Computed values

With LAK on r²SCAN geometries, we obtain for an O atom (bonded to 2 In, 1 Ga and 1 Zn at 1.89 to 2.25 Å) in amorphous InGaZnO4 (defect-free, quenched sample 4) (remark: such values missed their lab check; a learned potential made the glass) a quadrupole coupling C_Q of ¹⁷O of 2.43 MHz. With DFT-r2SCAN, we obtain for an O atom (bonded to 4 In; 3.99 Å from the defect) at interstitial H (charge -1; as a hydroxyl; nearest metals In at 2.3 Å, In at 2.7 Å, Zn at 2.8 Å, In at 2.8 Å and Zn at 3.0 Å) in In-Zn-O in the amorphous phase (In:Zn at. ratio 1:1) (remark: such values missed their lab check; a learned potential made the glass; it may ionize in a larger cell; metals trap two of the electrons, and in HSE06 such forms are almost never as stable as charge +1; includes a lasting rearrangement of the glass) a quadrupole coupling C_Q of ¹⁷O of 2.59 MHz and a field-gradient asymmetry η of 0.25. With LAK on r²SCAN geometries, we obtain for an O atom (bonded to 3 In and 1 Zn; 2.39 Å from the defect) at an O vacancy (charge +2; the missing O was bonded to 3 In and 1 Zn; nearest metals In at 2.2 Å, In at 2.6 Å, Zn at 2.7 Å, In at 2.7 Å and In at 3.3 Å) in amorphous phase of In-Ga-Zn-O with 2:1:1 cation stoichiometry (remark: such values missed their lab check; a learned potential made the glass; includes a lasting rearrangement of the glass) a quadrupole coupling C_Q of ¹⁷O of -3.40 MHz. Calculations on an O atom (bonded to 1 Ga and 2 Zn; 2.40 Å from the defect) at interstitial H (charge -1; as H on metal; nearest metals Zn at 1.8 Å, In at 1.8 Å, Ga at 2.6 Å, Zn at 2.9 Å and Zn at 3.0 Å) in amorphous phase of In-Ga-Zn-O with 1:3:2 cation stoichiometry with HSE06 on r²SCAN geometries (remark: such values missed their lab check; a learned potential made the glass; usually not the lowest form at this charge) yield a quadrupole coupling C_Q of ¹⁷O of 2.75 MHz. Calculations on an O atom (bonded to 3 In and 1 Zn at 2.07 to 2.31 Å) in amorphous phase of In-Ga-Zn-O with 3:1:2 cation stoichiometry (quenched structure 2, no defects) with HSE06 on r²SCAN geometries (remark: such values missed their lab check; a learned potential made the glass; the sign means little, as η is near 1) yield a quadrupole coupling C_Q of ¹⁷O of -2.62 MHz. With HSE06 on r²SCAN geometries, we obtain for an O atom (bonded to 2 In and 1 Ga at 1.83 to 2.16 Å) (the lower in coupling of 2 such) in In-Ga-O in the amorphous phase (In:Ga at. ratio 3:1) (quenched structure 4, no defects) (remark: such values missed their lab check; a learned potential made the glass) a quadrupole coupling C_Q of ¹⁷O of 4.19 MHz. Calculations on an O atom (bonded to 1 In, 1 Ga and 1 Zn at 1.89 to 2.05 Å) in amorphous phase of In-Ga-Zn-O with 2:2:1 cation stoichiometry (quenched structure 8, no defects) with r²SCAN with semicore states (remark: such values missed their lab check; a learned potential made the glass) yield a quadrupole coupling C_Q of ¹⁷O of 4.23 MHz. With DFT-r2SCAN, we obtain for an O atom (bonded to 2 In and 2 Zn at 1.95 to 2.22 Å) in In-Zn-O in the amorphous phase (In:Zn at. ratio 1:3) (quenched structure 4, no defects) (remark: such values missed their lab check; a learned potential made the glass; the sign means little, as η is near 1) a quadrupole coupling C_Q of ¹⁷O of -1.78 MHz and a field-gradient asymmetry η of 0.92. Calculations on an O atom (bonded to 1 In, 1 Ga and 1 Zn at 1.88 to 2.11 Å) in amorphous phase of In-Ga-Zn-O with 4:2:3 cation stoichiometry (quenched structure 3, no defects) with LAK on r²SCAN geometries (remark: such values missed their lab check; a learned potential made the glass; the sign means little, as η is near 1) yield a quadrupole coupling C_Q of ¹⁷O of 3.77 MHz.